Cl2Rb5Te2 [Cmce, #64] | r2SCAN+rVV10 | other spins edge below the valence band top: 0.66 eV | other spins edge above the conduction band bottom: 1.08 eV
AuK4O4 [I4/m, #87] | r²SCAN | other spins edge below the valence band top: 0.18 eV | other spins edge above the conduction band bottom: 2.74 eV
Br6CsSrU [P-31c, #163] | r2SCAN+U | other spins edge below the valence band top: 2.59 eV | other spins edge above the conduction band bottom: 0.37 eV
C11H17CoNO7S2 [C2/c] | r2SCAN+rVV10 | other spins edge below the valence band top: 0.54 eV | other spins edge above the conduction band bottom: 0.21 eV
CrNpO6Ra2 [Fm-3m, #225] | r2SCAN+U | other spins edge below the valence band top: 0.57 eV | other spins edge above the conduction band bottom: 0.74 eV
EuHfO12S3 [R3c, #161] | r²SCAN | other spins edge below the valence band top: 5.00 eV | other spins edge above the conduction band bottom: 0.03 eV
CsCuNpS3 [Cmcm] | r2SCAN+rVV10 | other spins edge below the valence band top: 0.25 eV | other spins edge above the conduction band bottom: 0.65 eV
Cl8FNp2 [P-1, #2] | r2SCAN+rVV10 | other spins edge below the valence band top: 0.90 eV | other spins edge above the conduction band bottom: 1.61 eV
In2CrF8 [C2/m] | r2SCAN+U | other spins edge below the valence band top: 4.89 eV | other spins edge above the conduction band bottom: 0.17 eV